Compound; Case; Theory; Remark; Result
freestanding (001)-oriented monoclinic Hf0.5Zr0.5O2 (P21/c) thin film with a thickness of 6 cation layers; ordering: alternating Hf/Zr planes, biaxial strain: -1.5%, adsorbates: none; r2SCAN+rVV10; not checked against measurements; "average metal–oxygen bond distance for O bonded to 2 cations on the side with the lower vacuum level 2.02 Å; ⟨q_Bader⟩ of O bound to 2 cations at the lower-E_vac surface -1.27 e; average metal–oxygen bond distance for O bonded to 3 cations on the side with the lower vacuum level 2.06 Å; ⟨q_Bader⟩ of O bound to 3 cations at the lower-E_vac surface -1.28 e; average metal–oxygen bond distance for O bonded to 4 cations on the side with the lower vacuum level 2.23 Å; ⟨q_Bader⟩ of O bound to 4 cations at the lower-E_vac surface -1.36 e"
freestanding (001)-oriented HfO2 thin film 3 cation layers thick, cut from the ferroelectric orthorhombic Pca2_1 phase; polar axis: c, supercell: 1×2, negative-to-positive face transfer: 1 O²⁻ per 52 Å²; r2SCAN+rVV10; "not checked against measurements; it may have no barrier to the lower form; only metastable"; "average bond length of 2-fold coordinated O at the negative polar surface 2.00 Å; average net Bader charge of O with 2 cation neighbors at the P− surface -1.23 e; average bond length of 3-fold coordinated O at the negative polar surface 2.16 Å; average net Bader charge of O with 3 cation neighbors at the P− surface -1.33 e; average bond length of 4-fold coordinated O at the negative polar surface 2.18 Å; average net Bader charge of O with 4 cation neighbors at the P− surface -1.35 e"
unsupported (010) nanosheet comprising 6 cationic layers of antipolar Pbca-ZrO2; ε_∥ = +1.5% (biaxial), both faces clean, (hkl) in the 10.1 × 5.3 × 5.1 Å setting; r2SCAN+rVV10; not checked against measurements; "mean cation–O bond length for 2-coordinate O at the surface 1.97 Å; average Bader charge of 2-fold coordinated surface O -1.22 e; mean cation–O bond length for 3-coordinate O at the surface 2.11 Å; average Bader charge of 3-fold coordinated surface O -1.34 e; mean cation–O bond length for 4-coordinate O at the surface 2.29 Å; average Bader charge of 4-fold coordinated surface O -1.39 e"